DFT results

Within r²SCAN+rVV10, Ag2O (110) (Pn-3m) covered by CoGa (110) (Pm-3m) (remark: this method failed a lab check: work of separation) is found to have a work of separation of 2.08 J m⁻².
Ge2Sb2Te5 (0001) (P-3m1) covered by Si3N4 (10-10) (P63/m) was studied in r²SCAN+rVV10, where its work of separation equals 0.827 J m⁻², its shortest nearest-neighbour distance across the interface equals 2.10 Å and its interface dipole (ID) equals 1.85 eV.
Within r²SCAN+rVV10, Pnma LaGaO3(110) on P63mc BeO(0001)A is found to have a work of separation of 2.45 J m⁻², a shortest nearest-neighbour distance across the interface of 1.50 Å and an interface dipole (ID) of 0.664 eV.
Within r²SCAN+rVV10, P42/mnm ZnSb2O6(100) on F-43m YPtSb(100) is found to have a work of separation of 2.00 J m⁻², a shortest nearest-neighbour distance across the interface of 2.11 Å and an interface dipole (ID) of 2.59 eV.
BN (110) (F-43m) covered by TaN (11-20) (P-6m2) was studied in r²SCAN+rVV10 (remark: this method failed a lab check: work of separation), where its work of separation equals 2.15 J m⁻².
Within r²SCAN+rVV10, SrSnO3 (010) (Pnma) covered by Ba2CaWO6 (001) (I4/m) is found to have a work of separation of 2.84 J m⁻², a shortest nearest-neighbour distance across the interface of 2.00 Å and an interface dipole (ID) of -2.23 eV.
ZrSiO4 (110) (I41/amd) covered by ScAl3N4 (010) (Cm) [wurtzite (11-20)] was studied in r²SCAN+rVV10, where its work of separation equals 1.37 J m⁻², its shortest nearest-neighbour distance across the interface equals 1.79 Å and its interface dipole (ID) equals -1.08 eV.
Within r²SCAN+rVV10, CoSi (110) (P213) covered by Li (100) (Im-3m), coincidence cell 4 is found to have a work of separation of 2.26 J m⁻², a shortest nearest-neighbour distance across the interface of 2.39 Å and a contact potential difference of -2.04 eV.
ScPd3 (111) (Pm-3m) covered by HfB2 (0001) (P6/mmm), coincidence cell 4 was studied in r²SCAN+rVV10, where its work of separation equals 4.45 J m⁻², its shortest nearest-neighbour distance across the interface equals 2.58 Å and its contact potential difference equals 0.327 eV.
Within r²SCAN+rVV10, InP (110) (F-43m) covered by BaSiO3 (001) (P212121) is found to have a work of separation of 0.461 J m⁻², a shortest nearest-neighbour distance across the interface of 2.18 Å and an interface dipole (ID) of -1.65 eV.
Within r²SCAN+rVV10, LaSe (100) (Fm-3m) covered by Ta5N6 (0001) (P63/mcm) is found to have a work of separation of 1.60 J m⁻², a shortest nearest-neighbour distance across the interface of 2.53 Å and a contact potential difference of 1.67 eV.
Cu2O (111) (Pn-3m) covered by K3As (10-10) (P63/mmc), coincidence cell 2 was studied in r²SCAN+rVV10, where its work of separation equals 1.07 J m⁻², its shortest nearest-neighbour distance across the interface equals 2.36 Å and its interface dipole (ID) equals -3.45 eV.
Pnma BaI2(101) on Ia-3 Lu2O3(110) was studied in r²SCAN+rVV10, where its work of separation equals 0.711 J m⁻², its shortest nearest-neighbour distance across the interface equals 2.46 Å and its interface dipole (ID) equals 0.426 eV.
MoSe2 (0001) (P63/mmc) covered by Mg3Nb6O11 (01-12) (P-3m1), coincidence cell 2 was studied in r²SCAN+rVV10, where its work of separation equals 0.655 J m⁻², its shortest nearest-neighbour distance across the interface equals 2.66 Å and its interface dipole (ID) equals -1.09 eV.
Within r²SCAN+rVV10, P42/mnm TiO2(110) on P-3m1 SnSe2(0001) is found to have a work of separation of 0.283 J m⁻², a shortest nearest-neighbour distance across the interface of 3.05 Å and an interface dipole (ID) of -0.139 eV.
Within r²SCAN+rVV10, CuI (110) (F-43m) covered by La2Zr2O7 (110) (Fd-3m) is found to have a work of separation of 0.408 J m⁻², a shortest nearest-neighbour distance across the interface of 1.91 Å and an interface dipole (ID) of -1.10 eV.
Within r²SCAN+rVV10, Cu (111) (Fm-3m) covered by Ti2InN (0001) (P63/mmc), coincidence cell 2 is found to have a work of separation of 4.39 J m⁻², a shortest nearest-neighbour distance across the interface of 2.47 Å and a contact potential difference of -0.0333 eV.
Within r²SCAN+rVV10, Pna21 ZnCl2(100) on I41/amd GdVO4(100) is found to have a work of separation of 0.923 J m⁻², a shortest nearest-neighbour distance across the interface of 1.91 Å and an interface dipole (ID) of 0.625 eV.
CaGa2As2 (10-14) (R-3m) covered by AlN (10-10) (P63mc) was studied in r²SCAN+rVV10, where its work of separation equals 1.19 J m⁻², its shortest nearest-neighbour distance across the interface equals 2.00 Å and its interface dipole (ID) equals 0.210 eV.
Within r²SCAN+rVV10, I4/mcm AgAuF4(110) on Fm-3m CeO2(110) is found to have a work of separation of 1.05 J m⁻², a shortest nearest-neighbour distance across the interface of 2.20 Å and an interface dipole (ID) of 1.39 eV.
Fm-3m SrO(100) on P42/ncm AuBr(001) was studied in r²SCAN+rVV10, where its work of separation equals 0.332 J m⁻², its shortest nearest-neighbour distance across the interface equals 3.13 Å and its interface dipole (ID) equals -0.771 eV.
Cu2O (111) (Pn-3m) covered by Be2C (111) (Fm-3m) was studied in r²SCAN+rVV10, where its work of separation equals 1.86 J m⁻², its shortest nearest-neighbour distance across the interface equals 1.58 Å and its interface dipole (ID) equals -1.13 eV.
Im-3m Cr(110) on I-42d ZnGeAs2(101) was studied in r²SCAN+rVV10 (remark: this method failed a lab check: work of separation), where its work of separation equals 2.25 J m⁻².
Within r²SCAN+rVV10, CuGaS2 (101) (I-42d) covered by Ba2ZnAs2 (110) (Ibam) is found to have a work of separation of 0.854 J m⁻², a shortest nearest-neighbour distance across the interface of 2.32 Å and an interface dipole (ID) of -1.83 eV.
TaON (11-1) (P21/c) covered by ZnF2 (110) (P42/mnm) was studied in r²SCAN+rVV10, where its work of separation equals 1.85 J m⁻², its shortest nearest-neighbour distance across the interface equals 1.96 Å and its interface dipole (ID) equals 0.477 eV.
K2PtCl4 (111) (P4/mmm) covered by CdSiAs2 (110) (I-42d) was studied in r²SCAN+rVV10, where its work of separation equals 0.213 J m⁻², its shortest nearest-neighbour distance across the interface equals 2.47 Å and its interface dipole (ID) equals 0.410 eV.
Within r²SCAN+rVV10, HoS (100) (Fm-3m) covered by MgPd (100) (Pm-3m), coincidence cell 2 is found to have a work of separation of 2.14 J m⁻², a shortest nearest-neighbour distance across the interface of 2.66 Å and a contact potential difference of 2.37 eV.
Hf5Si3 (10-10) (P63/mcm) covered by Li (110) (Im-3m) was studied in r²SCAN+rVV10, where its work of separation equals 2.00 J m⁻², its shortest nearest-neighbour distance across the interface equals 2.55 Å and its contact potential difference equals -1.12 eV.
Within r²SCAN+rVV10, Ga2O3 (100) (C2/m) covered by Mg2PN3 (100) (Cmc21) is found to have a work of separation of 0.774 J m⁻², a shortest nearest-neighbour distance across the interface of 2.06 Å and an interface dipole (ID) of -0.815 eV.
Within r²SCAN+rVV10, P63/mmc Mg(0001) on Pnma SrRuO3(100) is found to have a work of separation of 2.55 J m⁻², a shortest nearest-neighbour distance across the interface of 1.93 Å and a contact potential difference of -1.07 eV.
CaGa2As2 (10-14) (R-3m) covered by BaO (100) (Fm-3m) was studied in r²SCAN+rVV10, where its work of separation equals 0.884 J m⁻², its shortest nearest-neighbour distance across the interface equals 1.98 Å and its interface dipole (ID) equals -2.65 eV.
Fm-3m Cu(110) on P-6m2 InSe(0001), fit 2 was studied in r²SCAN+rVV10 (remark: this method failed a lab check: work of separation), where its work of separation equals 0.896 J m⁻².